With r2SCAN on r2SCAN+rVV10 geometries, we obtain for a free-standing (010) film of 6 cation layers cut from polar orthorhombic (Pca21) Hf0.5Zr0.5O2 (polar axis c, Hf and Zr in alternate planes, 2×1 cell, bare, doped with 1 Si for Hf per 53 Å² cell, dopants in the middle layers) (remark: not checked against measurements) a solution energy (taking up α-cristobalite and giving off monoclinic HfO2) of 0.884 eV per Si and a magnitude of the change on doping in the vacuum-level step of 0.18 eV.

Calculations on a free-standing (010) film of 6 cation layers cut from polar orthorhombic (Pca21) ZrO2 (polar axis c, 2×1 cell, bare, doped with 1 Si for Zr per 54 Å² cell, dopants in the second cation layer) with r2SCAN+rVV10 (remark: not checked against measurements) yield a solution energy (taking up α-cristobalite and giving off monoclinic ZrO2) of 0.623 eV per Si and a change on doping in the vacuum-level step (face near the dopants minus far face) of -0.31 eV.